Within RPBE on r2SCAN geometries, dissolved Ta in IrSi (Pnma) (rich limits set by the pure elements or spontaneous vacancies, ignoring other compounds) (remark: the same calculation in r2SCAN missed its lab check; this route is in doubt) is found to have an equilibrium activation energy for diffusion by the Ir vacancy mechanism, relative to its most stable site (Ir-rich limit) of 5.41 eV and an activation energy for Ir-vacancy-mediated diffusion at equilibrium under Si-rich conditions, referenced to the most stable site of 3.14 eV.